- V<sub>9</sub>Cu (Cmmm, orthorhombic), (010) surface, 7.9-Å-thick slab: HSE03 (remark: doubtful: it includes the strain energy of another functional's geometry) surface energy 2.45 J m⁻²
- CrIr<sub>2</sub>Pd (R-3m, rhombohedral), (11-20) surface, 5.4-Å-thick slab: hybrid DFT (HSE06) (remark: doubtful: it includes the strain energy of another functional's geometry) surface energy 2.55 J m⁻²
- ZrNb<sub>3</sub>CN<sub>3</sub> (P3m1, trigonal), (11-20) surface, 4.6-Å-thick slab: DFT (PBEsol) surface energy 2.95 J m⁻²
- cadmium(II) telluride (CdTe) (Pbca, orthorhombic), (010) surface, 9.2-Å-thick slab: DFT (r2SCAN) surface energy 0.17 J m⁻²
- CdCo<sub>2</sub>F<sub>6</sub> (P-31m, trigonal), (10-10) surface, 17.9-Å-thick slab: MACE-MPA-0 (machine-learned potential) surface energy 0.62 J m⁻²
- Ba<sub>4</sub>AsP (P4/mmm, tetragonal), (101) surface, 17.6-Å-thick slab: DFT (r2SCAN) surface energy 0.38 J m⁻²
- Pu<sub>2</sub>Rh<sub>2</sub>In (P4/mbm, tetragonal), (100) surface, 11.1-Å-thick slab: DFT (PBEsol) surface energy 1.51 J m⁻²
- Ag<sub>4</sub>Al<sub>7</sub> (C2/m, monoclinic), (001) surface, 19.7-Å-thick slab: EAM (force field) surface energy 1.13 J m⁻²
- YCu<sub>2</sub>Zn (Pnma, orthorhombic), (100) surface, 6.8-Å-thick slab: HSE12+SOC (remark: doubtful: it includes the strain energy of another functional's geometry) surface energy 1.38 J m⁻²
- FeCoNi<sub>4</sub> (Pmm2, orthorhombic), (110) surface, 8.0-Å-thick slab: SOGGA (remark: doubtful: it includes the strain energy of another functional's geometry) surface energy 2.51 J m⁻²
- Ga<sub>2</sub>Al<sub>2</sub>NP<sub>3</sub> (Cm, monoclinic), (010) surface, 9.1-Å-thick slab: DFT (PBEsol) surface energy 0.78 J m⁻²
- MgSc<sub>4</sub>Ag (P4/mmm, tetragonal), (110) surface, 9.2-Å-thick slab: hybrid DFT (HSE06) (remark: doubtful: it includes the strain energy of another functional's geometry) surface energy 1.03 J m⁻²
- Nb<sub>4</sub>SiBi<sub>2</sub> (I4/mcm, tetragonal), (100) surface, 10.5-Å-thick slab: DFT (r2SCAN) surface energy 1.39 J m⁻²
- Ta<sub>3</sub>TiC<sub>4</sub> (R-3m, rhombohedral), (11-20) surface, 7.8-Å-thick slab: HISS (remark: doubtful: it includes the strain energy of another functional's geometry) surface energy 3.92 J m⁻²
- RuNi<sub>3</sub>Cu<sub>2</sub> (P3m1, trigonal), (11-20) surface, 5.1-Å-thick slab: PET-OMat-S (machine-learned potential) surface energy 2.16 J m⁻²
- Ir<sub>8</sub>Cu (I4/mmm, tetragonal), (100) surface, 4.0-Å-thick slab: PET-MAD-S 1.6 (machine-learned potential) surface energy 2.88 J m⁻²